Calculated properties

r2SCAN run on Rh (space group Fm-3m, #225), isolated 0.95 nm thick (100) slab, 5 monolayers, 300 K, transport along [011] (remark: not checked against measurements) finished: ballistic conductance normalised to width = 21.5 G₀/nm, ballistic conductance per unit area = 1.75 ×10¹⁵ S/m², area-normalized ballistic conductance relative to bulk = 0.756, conductivity relative to bulk at the same constant relaxation time = 0.585
RPBE on rescaled r²SCAN geometries run on ZrN (space group Fm-3m, #225), isolated 1.37 nm thick (100) slab, 6 monolayers, 300 K, transport along [011] (remark: not checked against measurements) finished: ballistic conductance normalised to width = 16.2 G₀/nm, ballistic conductance per unit area = 0.907 ×10¹⁵ S/m², area-normalized ballistic conductance relative to bulk = 0.815, conductivity relative to bulk at the same constant relaxation time = 0.760
r2SCAN run on MoSi2 (space group I4/mmm, #139), isolated 1.81 nm thick (110) slab, thickness: 8 atomic layers, top-side adsorbate: ordered H at 5.6 atoms/nm², temperature: 300 K, transport direction: [1-1-1] (remark: not checked against measurements) finished: ballistic conductance per unit width at E − EF = -0.2 eV = 7.59 G₀/nm, ballistic conductance per unit width at E − EF = -0.1 eV = 5.99 G₀/nm, ballistic conductance per unit width at E − EF = +0.1 eV = 5.82 G₀/nm, ballistic conductance per unit width at E − EF = +0.2 eV = 6.08 G₀/nm
r²SCAN on rescaled PBEsol geometries run on CoAl (space group Pm-3m, #221), isolated 1 nm thick (110) slab, 5 monolayers, 300 K, transport along [1-10] (remark: not checked against measurements) finished: ballistic conductance normalised to width = 6.59 G₀/nm, ballistic conductance per unit area = 0.512 ×10¹⁵ S/m², area-normalized ballistic conductance relative to bulk = 1.35, conductivity relative to bulk at the same constant relaxation time = 1.03
RPBE on rescaled r²SCAN geometries run on Ru (space group P63/mmc), free-standing 1.07 nm thick (0001) film, 5 atomic layers, with 7.9 Cl atoms/nm² adsorbed in an ordered layer on the top face, 300 K, current along [11-20] (remark: not checked against measurements; the adsorbed atoms are so close that they probably repel and overlap) finished: ballistic conductance normalised to width = 18.7 G₀/nm, ballistic conductance per unit area = 1.35 ×10¹⁵ S/m², area-normalized ballistic conductance relative to bulk = 0.940, conductivity relative to bulk at the same constant relaxation time = 0.660, ballistic conductance normalised by that of the bare film for the same transport direction = 0.776
RPBE on rescaled r²SCAN geometries run on NiSi2 (space group Fm-3m, #225), isolated 4.97 nm thick (111) slab, atomic layers: 48, termination: Si on Ni (both faces), unrelaxed first interlayer spacing: 0.78 Å, temperature: 300 K, current direction: [1-21] (remark: not checked against measurements) finished: ballistic conductance per unit width at E − EF = -0.2 eV = 29.1 G₀/nm, ballistic conductance per unit width at E − EF = -0.1 eV = 32.2 G₀/nm, ballistic conductance per unit width at E − EF = +0.1 eV = 34.5 G₀/nm, ballistic conductance per unit width at E − EF = +0.2 eV = 36.2 G₀/nm
r2SCAN run on Ir (space group Fm-3m, #225), isolated 2.31 nm thick (100) slab, 12 monolayers, 300 K, transport along [001] (remark: not checked against measurements) finished: ballistic conductance normalised to width = 49.8 G₀/nm, ballistic conductance per unit area = 1.67 ×10¹⁵ S/m², area-normalized ballistic conductance relative to bulk = 0.826, conductivity relative to bulk at the same constant relaxation time = 0.661
r2SCAN run on RuAl (space group Pm-3m, #221), isolated 0.45 nm thick (100) slab, 3 atomic planes, both outermost planes Al, [010] transport at 300 K (remark: not checked against measurements; magnetic here, unlike the bulk, perhaps spuriously) finished: ballistic conductance per unit width at E − EF = -0.2 eV = 2.99 G₀/nm, ballistic conductance per unit width at E − EF = -0.1 eV = 3.50 G₀/nm, ballistic conductance per unit width at E − EF = +0.1 eV = 3.69 G₀/nm, ballistic conductance per unit width at E − EF = +0.2 eV = 3.85 G₀/nm
PBEsol on rescaled r²SCAN geometries run on W (space group Im-3m), free-standing 1.19 nm thick (111) film, 13 atomic layers, 300 K, current along [1-21] (remark: not checked against measurements) finished: ballistic conductance per unit width at E − EF = -0.2 eV = 8.98 G₀/nm, ballistic conductance per unit width at E − EF = -0.1 eV = 7.27 G₀/nm, ballistic conductance per unit width at E − EF = +0.1 eV = 7.08 G₀/nm, ballistic conductance per unit width at E − EF = +0.2 eV = 5.90 G₀/nm
r2SCAN run on Mo (space group Im-3m), free-standing 0.63 nm thick (100) film, 4 atomic layers, with 10.1 N atoms/nm² adsorbed in an ordered layer on the top face, 300 K, current along [001] (remark: not checked against measurements; magnetic here, unlike the bulk, perhaps spuriously; functionals differ widely on its moments) finished: ballistic conductance per unit width at E − EF = -0.2 eV = 7.93 G₀/nm, ballistic conductance per unit width at E − EF = -0.1 eV = 8.13 G₀/nm, ballistic conductance per unit width at E − EF = +0.1 eV = 9.02 G₀/nm, ballistic conductance per unit width at E − EF = +0.2 eV = 9.41 G₀/nm
PBEsol + non-self-consistent spin-orbit coupling on rescaled r²SCAN geometries run on RuSi (space group Pm-3m, #221), isolated 0.41 nm thick (110) slab, 2 monolayers, 300 K, transport along [1-10] (remark: not checked against measurements) finished: ballistic conductance per unit width at E − EF = -0.2 eV = 5.89 G₀/nm, ballistic conductance per unit width at E − EF = -0.1 eV = 5.25 G₀/nm, ballistic conductance per unit width at E − EF = +0.1 eV = 4.76 G₀/nm, ballistic conductance per unit width at E − EF = +0.2 eV = 5.20 G₀/nm
r2SCAN run on TaN (space group P-6m2, #187), isolated 1.76 nm thick (11-20) slab, 12 monolayers, 300 K, transport along [1-100] (remark: not checked against measurements; magnetic here, unlike the bulk, perhaps spuriously) finished: ballistic conductance normalised to width = 2.41 G₀/nm, ballistic conductance per unit area = 0.106 ×10¹⁵ S/m², area-normalized ballistic conductance relative to bulk = 2.96, conductivity relative to bulk at the same constant relaxation time = 1.70, ratio of majority-spin to total ballistic conductance = 55 %